DFT results

With the study of doping limits (r2SCAN, against HSE06's band edges), we obtain for As<sub>7</sub>Ga<sub>8</sub>Sb (No. 160) a p-type doping limit relative to the valence band maximum of -1.09 eV.

Calculations on AgGe<sub>2</sub>Li<sub>3</sub>O<sub>8</sub>Zn<sub>2</sub> (No. 81) with derived from HSE06, and from the study of doping limits (r2SCAN, against HSE06's band edges) yield an energy span from the hole-doping limit to the electron-doping limit of 0.59 eV.

With r²SCAN, we obtain for the Ag-Al compound AgAl<sub>4</sub> (No. 166) a shear modulus of 43 GPa and a modulus of elasticity in tension of 112 GPa.

Calculations on zinc telluride (ZnTe) (No. 186) with DD-RSH-CAM with spin-orbit coupling yield a theoretical DD-RSH-CAM minimum direct gap minus fundamental gap of 0.00 eV.

Calculations on the (111) surface plane of MgO<sub>12</sub>P<sub>4</sub>V (No. 15) with r2SCAN+U yield an E<sub>surf</sub> of 0.91 J m-2.

With r²SCAN, we obtain for Ac3BC2N (Cmcm) a formation enthalpy of -0.57 eV per atom.

Calculations on the (0001) surface plane of tungsten rhenium nitride (W<sub>3</sub>ReN<sub>8</sub>) (No. 187) with r²SCAN yield an E<sub>surf</sub> of 0.45 J m-2.

Calculations on bismuth selenide (Bi<sub>2</sub>Se<sub>3</sub>) (No. 150) with vdW-DF3-opt2 yield a formation enthalpy of -0.36 eV per atom. In experiments on Bi2Se3 (R-3m), the formation enthalpy is -33.45 kcal/mol, or -0.2901 eV/atom (298 K, thermochemical measurement).

Calculations on B<sub>2</sub>Nb<sub>2</sub>Si (No. 59) with GGA-PBEsol yield a V/N of 11.4 A^3/atom.

With r2SCAN+rVV10, we obtain for the (010) surface of beta-SeO2 (Pmc21) an E<sub>surf</sub> of 0.44 J m-2.

Calculations on AgLa<sub>2</sub>O<sub>2</sub>P (No. 194) with r²SCAN yield a shear modulus of 49 GPa and a modulus of elasticity in tension of 128 GPa.

Calculations on TaNF2 (Cmcm) with r2SCAN+rVV10 yield a V/N of 13.1 A^3/atom.